DFT results

MnCeGe [#129] by PBEsol with Hubbard-I f levels => theoretical gap in the Hubbard-I limit, where it is zero or a 4f level sets it 0.00 eV